First-principles data

H interstitial in amorphous In-Ga-O (In:Ga = 1:5), site-averaged value by HISS (remark: a learned potential made the glass; not checked against measurements; some of its traps are shallow in r2SCAN, and may ionise in a larger cell) -> energy change from the hydride to a hydroxyl with two neighboring trapped electrons at charge -1 -0.16 eV